At the r2SCAN+rVV10 level, MoOCl4 adsorbed on bare Pt(111) (1.07 nm² cell) (remark: its electronic state is in doubt) shows a d(Mo_ads–Pt_surf), shortest of 2.64 angstrom, a d(Cl_ads–Pt_surf), shortest of 2.38 angstrom, a maximum Mo-Cl bond elongation upon adsorption of 17 % and a Bader charge of the adsorbate of -0.32 e.